DFT results

With DFT-r2SCAN, we obtain for Ti4Ir5Zn in P4/mmm a density of states at the Fermi level of 0.63 per eV per atom.

With DFT-r2SCAN, we obtain for Pt$_8$Zn$_2$As in P4/mmm, tetragonal a density of states at the Fermi level of 0.76 per eV per atom.

With DFT-r2SCAN, we obtain for CuAg$_2$Ga$_8$ in Immm, orthorhombic a density of states at the Fermi level of 0.30 per eV per atom.

Calculations on Y$_2$CuAu$_3$Ga$_4$ in P-4m2, tetragonal with DFT-r2SCAN yield a density of states at the Fermi level of 0.42 per eV per atom.

With DFT-r2SCAN, we obtain for La$_3$Cu$_4$Ge$_2$ in C2/m, monoclinic a density of states at the Fermi level of 0.33 per eV per atom.

Calculations on LaPdIn$_2$ in Cmcm, orthorhombic with DFT-r2SCAN yield a density of states at the Fermi level of 0.77 per eV per atom.

Calculations on Nb4Pd in C2/m with DFT-r2SCAN yield a density of states at the Fermi level of 0.86 per eV per atom.

With DFT-r2SCAN, we obtain for Ca$_2$Ge$_2$Si in C2/m, monoclinic a density of states at the Fermi level of 0.22 per eV per atom.

With DFT-r2SCAN, we obtain for La3YGa4 in P4/mmm a density of states at the Fermi level of 0.42 per eV per atom.

Calculations on ScCu5Sn2 in P4/mmm with DFT-r2SCAN yield a density of states at the Fermi level of 0.32 per eV per atom.

With DFT-r2SCAN, we obtain for MgCu$_5$Au$_6$ in Immm, orthorhombic a density of states at the Fermi level of 0.29 per eV per atom.

With DFT-r2SCAN, we obtain for Y$_5$Bi in Cmmm, orthorhombic a density of states at the Fermi level of 0.84 per eV per atom.